r2SCAN+rVV10 run on wurtzite GaN in which Be replaces 18.8% of the cations and 6.25% of the N sites are left vacant for charge compensation, fully relaxed, single Ga39Be9N45 SQS finished: mean in-plane Born effective charge of Ga (plane normal to c) = 2.56 e, Z*33(Ga), mean, with axis 3 along c = 2.67 e, mean in-plane Born effective charge of Be (plane normal to c) = 1.56 e, Z*33(Be), mean, with axis 3 along c = 1.75 e, mean in-plane Born effective charge of N (plane normal to c) = -2.53 e, Z*33(N), mean, with axis 3 along c = -2.66 e
r2SCAN+rVV10 run on wz-GaN:Ca,Nb with 33.3% Ca and 16.7% Nb as percentages of all cation sites, fully relaxed, single Ga24Ca16Nb8N48 SQS finished: mean in-plane Born effective charge of Ga (plane normal to c) = 2.81 e, Z*33(Ga), mean, with axis 3 along c = 2.77 e, mean in-plane Born effective charge of Nb (plane normal to c) = 4.17 e, Z*33(Nb), mean, with axis 3 along c = 4.04 e, mean in-plane Born effective charge of Ca (plane normal to c) = 2.17 e, Z*33(Ca), mean, with axis 3 along c = 2.33 e
r2SCAN+rVV10 run on wurtzite GaN with 8.33% Lu on the cation sublattice, (0001) film, +1% epitaxial strain, one Ga44Lu4N48 SQS supercell finished: mean in-plane Born effective charge of Ga (plane normal to c) = 2.67 e, Z*33(Ga), mean, with axis 3 along c = 2.78 e, mean in-plane Born effective charge of Lu (plane normal to c) = 2.80 e, Z*33(Lu), mean, with axis 3 along c = 3.22 e, mean in-plane Born effective charge of N (plane normal to c) = -2.68 e, Z*33(N), mean, with axis 3 along c = -2.82 e
r2SCAN+rVV10 run on wz-GaN:Mg,Si with 12.5% Mg and 12.5% Si as percentages of all cation sites, fully relaxed, single Ga36Mg6Si6N48 SQS finished: mean in-plane Born effective charge of Ga (plane normal to c) = 2.63 e, Z*33(Ga), mean, with axis 3 along c = 2.76 e, mean in-plane Born effective charge of Si (plane normal to c) = 3.15 e, Z*33(Si), mean, with axis 3 along c = 3.22 e, mean in-plane Born effective charge of Mg (plane normal to c) = 1.86 e, Z*33(Mg), mean, with axis 3 along c = 1.99 e
r2SCAN+rVV10 run on wurtzite GaN with 25% La on the cation sublattice, fully relaxed, single Ga36La12N48 SQS finished: mean in-plane Born effective charge of Ga (plane normal to c) = 2.72 e, Z*33(Ga), mean, with axis 3 along c = 2.80 e, mean in-plane Born effective charge of La (plane normal to c) = 3.87 e, Z*33(La), mean, with axis 3 along c = 4.07 e, mean in-plane Born effective charge of N (plane normal to c) = -3.01 e, Z*33(N), mean, with axis 3 along c = -3.11 e
r2SCAN+rVV10 run on wz-GaN:Ca,Zr with 8.33% Ca and 8.33% Zr as percentages of all cation sites, fully relaxed, single Ga40Ca4Zr4N48 SQS finished: mean in-plane Born effective charge of Ga (plane normal to c) = 2.67 e, Z*33(Ga), mean, with axis 3 along c = 2.79 e, mean in-plane Born effective charge of Ca (plane normal to c) = 2.18 e, Z*33(Ca), mean, with axis 3 along c = 2.40 e, mean in-plane Born effective charge of Zr (plane normal to c) = 3.86 e, Z*33(Zr), mean, with axis 3 along c = 4.36 e
r2SCAN+rVV10 run on tetragonal (P42/nmc) HfO2 with Ga on 18.8% of the cation sites and compensating vacancies on 4.69% of the O sites, stress-free, one quasi-random Hf26Ga6O61 cell (remark: the tetragonal cell is distorted, and is tetragonal only on average) finished: mean Z* of Ga = 3.32 e, mean Z* of Hf = 5.08 e, mean Z* of O = -2.49 e
r2SCAN+rVV10 run on wz-GaN:Zn,Ti with 16.7% Zn and 16.7% Ti as percentages of all cation sites, (0001) film, 0% epitaxial strain, one Ga32Zn8Ti8N48 SQS supercell finished: mean in-plane Born effective charge of Ga (plane normal to c) = 2.75 e, Z*33(Ga), mean, with axis 3 along c = 2.87 e, mean in-plane Born effective charge of Zn (plane normal to c) = 1.92 e, Z*33(Zn), mean, with axis 3 along c = 2.08 e, mean in-plane Born effective charge of Ti (plane normal to c) = 3.58 e, Z*33(Ti), mean, with axis 3 along c = 3.92 e
r2SCAN+rVV10 run on wz-GaN:Be,Hf with 12.5% Be and 12.5% Hf as percentages of all cation sites, fully relaxed, single Ga36Be6Hf6N48 SQS finished: mean in-plane Born effective charge of Ga (plane normal to c) = 2.67 e, Z*33(Ga), mean, with axis 3 along c = 2.80 e, mean in-plane Born effective charge of Hf (plane normal to c) = 3.52 e, Z*33(Hf), mean, with axis 3 along c = 4.25 e, mean in-plane Born effective charge of Be (plane normal to c) = 1.87 e, Z*33(Be), mean, with axis 3 along c = 1.92 e
r2SCAN+rVV10 run on wurtzite GaN with 16.7% Lu on the cation sublattice, (0001) film, -3% epitaxial strain, one Ga40Lu8N48 SQS supercell finished: mean in-plane Born effective charge of Ga (plane normal to c) = 2.63 e, Z*33(Ga), mean, with axis 3 along c = 2.78 e, mean in-plane Born effective charge of Lu (plane normal to c) = 2.90 e, Z*33(Lu), mean, with axis 3 along c = 3.04 e, mean in-plane Born effective charge of N (plane normal to c) = -2.68 e, Z*33(N), mean, with axis 3 along c = -2.83 e